Calculated properties

When FeNa₂GeS₄ (C2, No. 5) (120° spiral spin structure) is calculated with DFT-PBEsol, the maximum local spin moment is 3.122 Bohr magnetons and the energy difference E − E(ferromagnetic start) is 2.774 meV per Fe atom.